According to transition-state theory on optB88-vdW//r2SCAN+rVV10, the reaction HfCp(NMe2)3 → Hf(C5H5)(NMe2)2* + NMe2* (HfCp(NMe2)3 = (cyclopentadienyl)tris(dimethylamido)hafnium) on bare copper(111) (0.88 nm² supercell, gas pressure 10 Pa) (remark: r2SCAN+rVV10 missed its lab check on sticking probabilities; crowded by its periodic images) has a log10 of the rate constant of the reaction from the adsorbed state in s⁻¹ (250 °C) of 6.0.
At the transition-state theory on rev-vdW-DF2//r2SCAN+rVV10 level, the reaction EtSH → C2H5S* + H* (by C-H scission; EtSH = ethanethiol) on bare ruthenium(0001) (1.01 nm² supercell, gas pressure 10 Pa) (remark: this method missed its lab check on sticking probabilities; a lower path may exist; with estimated vibrations) shows a log10 of the rate constant of the reaction from the adsorbed state in s⁻¹ (250 °C) of 7.7.
At the transition-state theory on optB88-vdW//r2SCAN+rVV10 level, the reaction Mo(CO)6 → Mo(CO)5* + CO at a full inhibitor layer of acetylacetone (enol) (bound by Hacac + OH* → C5H7O2* + H2O; 3.6 per nm²) on amorphous Al2O3 surface bearing 7.2 OH groups per nm² (1.11 nm² supercell, gas pressure 10 Pa) (remark: not checked against measurements; a surface atom is drawn up, over an unknown barrier; an unconfirmed saddle; one patch of a glass that a learned potential made; the slab has a lower form; with estimated vibrations) shows a log10 of the rate constant of the reaction from the adsorbed state in s⁻¹ (250 °C) of -4.7.
According to transition-state theory on optB88-vdW//r2SCAN+rVV10, the reaction O-H* + Hf(MeCp)2Me(OMe) → O-Hf(MeCp)2(OMe)* + CH4 (Hf(MeCp)2Me(OMe) = methoxo(methyl)bis(methylcyclopentadienyl)hafnium) on amorphous SiO2 with a methylated surface, used as a model of SiOCH, having 2.8 Si-CH3 and 1.4 OH per square nanometer (1.45 nm² supercell, gas pressure 10 Pa) (remark: r2SCAN+rVV10 missed its lab check on sticking probabilities; one patch of a glass that a learned potential made; the slab may have a lower form; with estimated vibrations) has a log10 of the rate constant of the reaction from the adsorbed state in s⁻¹ (250 °C) of 5.9.
According to transition-state theory on HSE06-D3(BJ)//r2SCAN+rVV10, the reaction Ru(tmm)(CO)3 → Ru(tmm)(CO)2* + CO (Ru(tmm)(CO)3 = tricarbonyl(trimethylenemethane)ruthenium) at a full inhibitor layer of butylphosphonic acid (bound by BuPO3H2 + OH* → PC4H10O3* + H2O; 4.5 per nm²), less one molecule per cell, on hydroxylated monoclinic ZrO2(-111), with 4.5 bridging OH per nm² (1.33 nm² cell, gas at 10 Pa) (remark: not checked against measurements; a surface atom is drawn up, over an unknown barrier; from a constrained structure, not a true saddle; the reference layer relaxed to a lower form; with estimated vibrations) has a log10 of the rate constant of the reaction from the adsorbed state in s⁻¹ (250 °C) of -48.8.
At the transition-state theory on HSE06-D3(BJ)//r2SCAN+rVV10 level, the reaction N-H* + MoCl5 → N-MoCl4* + HCl at a full inhibitor layer of pivalic acid (bound by tBuCOOH + NH2* → C5H9O2* + NH3; 3.4 per nm²) on a-Si3N4 with an areal density of 4.3 per nm² for NH2 and 4.3 per nm² for NH (1.16 nm² supercell, gas pressure 10 Pa) (remark: not checked against measurements; from a constrained structure, not a true saddle; its edge-sharing tetrahedra may be unusually reactive; its electronic state is in doubt; one patch of a glass that a learned potential made; the slab has a lower form; with estimated vibrations) shows a log10 of the rate constant of the reaction from the adsorbed state in s⁻¹ (400 °C) of -30.3.
At the transition-state theory on optB88-vdW//r2SCAN+rVV10 level, the reaction [C4H9S]* + GaCl3 → Cl* + [C4H9S]GaCl2* at a full inhibitor layer of butanethiol (bound by BuSH → C4H9S* + ½ H2; 5.9 per nm²), less one molecule per cell, on bare molybdenum(110) (1.54 nm² supercell, gas pressure 10 Pa) (remark: not checked against measurements; from a constrained structure, not a true saddle; the top may be a constrained point on the way into the layer; with estimated vibrations) shows a log10 of the rate constant of the reaction from the adsorbed state in s⁻¹ (250 °C) of 7.1.
According to transition-state theory on rev-vdW-DF2//r2SCAN+rVV10, the reaction [C2H3O2]* + Ta(NMe2)5 → NMe2* + [C2H3O2]Ta(NMe2)4* (Ta(NMe2)5 = pentakis(dimethylamido)tantalum) at a full inhibitor layer of acetic acid (bound by AcOH → C2H3O2* + ½ H2; 7.4 per nm²), less one molecule per cell, on bare tungsten(110) (1.48 nm² supercell, gas pressure 10 Pa) (remark: not checked against measurements; from a constrained structure, not a true saddle; with estimated vibrations) has a log10 of the rate constant of the reaction from the adsorbed state in s⁻¹ (250 °C) of -69.5.
At the transition-state theory on rev-vdW-DF2//r2SCAN+rVV10 level, the reaction Hf(NMe2)4 → HfC8H24N4(H)* (in which the surface's O-H bond parts, with what it took from the surface in brackets; Hf(NMe2)4 = tetrakis(dimethylamido)hafnium) at a full inhibitor layer of butylphosphonic acid (bound by BuPO3H2 + OH* → PC4H10O3* + H2O; 3.3 per nm²), less one molecule per cell, on amorphous HfO2 surface bearing 6.7 OH groups per nm² (1.19 nm² supercell, gas pressure 10 Pa) (remark: not checked against measurements; from a constrained structure, not a true saddle; one patch of a glass that a learned potential made; with estimated vibrations) shows a log10 of the rate constant of the reaction from the adsorbed state in s⁻¹ (250 °C) of 7.6.
At the transition-state theory on ωB97M-V//r2SCAN+rVV10 level, the reaction O-[C3H9Si]* + HfCl4 → O-HfCl3* + [C3H9Si]Cl at a full inhibitor layer of (dimethylamino)trimethylsilane (bound by SiMe3(NMe2) + H* → SiC3H9* + C2H7N; 2.7 per nm²) on W native oxide, modeled as a-WO3 with 4.1 OH/nm² (1.46 nm² supercell, gas pressure 10 Pa) (remark: not checked against measurements; from a constrained structure, not a true saddle; one patch of a glass that a learned potential made; with estimated vibrations) shows a log10 of the rate constant of the reaction from the adsorbed state in s⁻¹ (250 °C) of -4.9.
According to transition-state theory on optB88-vdW//r2SCAN+rVV10, the reaction O-H* + Hf(NMe2)4 → O-Hf(NMe2)3* + HNMe2 (Hf(NMe2)4 = tetrakis(dimethylamido)hafnium) at a full inhibitor layer of butylphosphonic acid (bound by BuPO3H2 + OH* → PC4H10O3* + H2O; 5.6 per nm²), less one molecule per cell, on Cu2O(100) with 5.6 bridging OH/nm² (model of native copper oxide) (1.43 nm² supercell, gas pressure 10 Pa) (remark: not checked against measurements; a surface atom is drawn up, over an unknown barrier; from a constrained structure, not a true saddle; the reference layer relaxed to a lower form; with estimated vibrations) has a log10 of the rate constant of the reaction from the adsorbed state in s⁻¹ (250 °C) of -62.0.
According to transition-state theory on HSE06-D3(BJ)//r2SCAN+rVV10, the reaction Ru(C6H6)(chd) → C12H13Ru* + H* (by C-H scission; Ru(C6H6)(chd) = (benzene)(1,3-cyclohexadiene)ruthenium) on amorphous MoO3 with 4.1 OH/nm² (model of the native oxide on Mo) (1.46 nm² supercell, gas pressure 10 Pa) (remark: r2SCAN+rVV10 missed its lab check on sticking probabilities; a lower path may exist; an upper limit; its electronic state is in doubt; one patch of a glass that a learned potential made; with estimated vibrations) has a log10 of the rate constant of the reaction from the adsorbed state in s⁻¹ (250 °C) of -0.3.
According to transition-state theory on rev-vdW-DF2//r2SCAN+rVV10, the reaction Mo(PhEt)2 → C16H19Mo* + H* (by C-H scission, on the surface's metal atoms; Mo(PhEt)2 = bis(ethylbenzene)molybdenum) at a full inhibitor layer of butanethiol (bound by BuSH → C4H9S* + ½ H2; 5.6 per nm²), less one molecule per cell, on bare TiN(100) surface (1.78 nm² supercell, gas pressure 10 Pa) (remark: not checked against measurements; a structure isn't fully relaxed; from a constrained structure, not a true saddle; its electronic state is in doubt; the reference layer relaxed to a lower form; with estimated vibrations) has a log10 of the rate constant of the reaction from the adsorbed state in s⁻¹ (250 °C) of -20.8.